First-principles data

L10 NiCu (P4/mmm) was studied in LDA, where its volume per atom equals 10 Å^3/atom.
Ta4Co7Cu (C2/m) was studied in EAM (force field), where its volume per atom equals 13 Å^3/atom.
Within PET-OMat-S (machine-learned potential), Ta2NbTiN4 (P3m1) ((0001)-plane biaxial strain: +1%) is found to have a volume per atom of 11 Å^3/atom.
Au4InSb (F-43m) (pressure: 8 GPa) was studied in RPBE, where its volume per atom equals 20 Å^3/atom.
Within LDA, YScAlN3 (P3m1) (uniaxially strained by -1.2% along [1-100]) is found to have a volume per atom of 11 Å^3/atom.
ordered GeS0.5Te0.5 (P4/mmm) (pressure: 6 GPa) was studied in SevenNet-l3i5 (machine-learned potential), where its volume per atom equals 22 Å^3/atom.
MgAg2 (Cmcm) (at 12 GPa) was studied in r2SCAN+D4, where its volume per atom equals 16 Å^3/atom.
Within PBEsol, ordered AuGa0.5Al1.5 (Pmmm) (pressure: 6 GPa) (remark: doubtful: it relaxed to a cell whose proportions differ from the given one's by over 8%) is found to have a volume per atom of 18 Å^3/atom.